Formula & Space group & Case & Method & Remark & Largest magnetic moment on any atom calculated with r2SCAN+U+V [μ_B] \\
\hline
TbCrTeO6 & P-31c, trigonal & element: Cr & r2SCAN+U+V (U and V by linear response) & 4f moments left out & 2.49 \\